Simulation summary

## Al3InSi2S2 (C2)
PET-MAD-S 1.6 (machine-learned potential) results
v_t (polycrystal): 3.212 km s⁻¹
Debye temperature Θ_D from the average sound velocity: 376.7 K